Computed values

stannite CuZn2InS4, p-type conduction | r²SCAN with spin–orbit coupling (remark: The undoped crystal's own electrons and holes change the coefficient by 10 μV/K or more up to 10¹⁸ per cm³ at 900 K, and the second set's often at heavier doping and lower temperature too. Those values hang on the gap, and on giving electrons and holes the same relaxation time. r2SCAN usually makes a gap too narrow. HSE06 gives these bands a gap of 2.04 eV) | (S²σ/τ)_max at T = 300 K subject to abs(S) ≥ 100 μV/K: 19 ×10¹⁰ W/(m K² s)
YZnGe (P6_3/mmc), p-type conduction | HSE06 with spin–orbit coupling | Seebeck coefficient at 600 K and a carrier concentration of 1e+18 cm⁻³: -13 μV/K | Seebeck coefficient at 600 K and a carrier concentration of 1e+19 cm⁻³: -13 μV/K | Seebeck coefficient at 600 K and a carrier concentration of 1e+20 cm⁻³: -13 μV/K | Seebeck coefficient at 600 K and a carrier concentration of 1e+21 cm⁻³: -14 μV/K
Cu2CdSiS4 (I-42m), at T = 300 K | r2SCAN meta-GGA | κ_L ∥ a (within one 100 nm grain): 2.2 W/(m K) | intragrain lattice thermal conductivity along b for a grain size of 100 nm: 2.2 W/(m K) | lattice contribution to the thermal conductivity along c within one grain of size 100 nm: 1.6 W/(m K)
tetradymite-type Sb2Te2Se (R-3m), Sb 3d level, reference: antimony, in space group 166 | r2SCAN meta-GGA | electron binding energy with the valence band edge E_v taken as zero: 528.83 eV | core-level ΔE_b: 0.63 eV | initial-state BE shift: 0.31 eV | final-state part of the XPS binding energy shift: 0.32 eV
Te2SO4F6 (P212121) | r2SCAN meta-GGA (remark: signs depend on the cell's orientation) | linear electrooptic coefficient r41 (ionic term): -1.87 pm/V | linear electrooptic coefficient r63 (ionic term): -0.07 pm/V | linear electrooptic coefficient r52 (ionic term): 0.29 pm/V
layered perovskite strontium pyroniobate (Cmc2_1), electrons as charge carriers | HSE06 with spin–orbit coupling | Seebeck coefficient at 900 K and a carrier concentration of 1e+18 cm⁻³: -697 μV/K | Seebeck coefficient at 900 K and a carrier concentration of 1e+19 cm⁻³: -499 μV/K | Seebeck coefficient at 900 K and a carrier concentration of 1e+20 cm⁻³: -305 μV/K | Seebeck coefficient at 900 K and a carrier concentration of 1e+21 cm⁻³: -137 μV/K
TbMoO4F (P2_1/c), at T = 300 K | r2SCAN meta-GGA | frequency at 50% cumulative lattice thermal conductivity for 100 nm grains: 55 cm-1 | frequency at 90% cumulative lattice thermal conductivity for 100 nm grains: 348 cm-1
Ca5SnSe6 (C2/m), at 600 K | r²SCAN+rVV10 | frequency ω at which the normalized cumulative κ_L reaches 50%: 47 cm-1 | frequency ω at which the normalized cumulative κ_L reaches 90%: 132 cm-1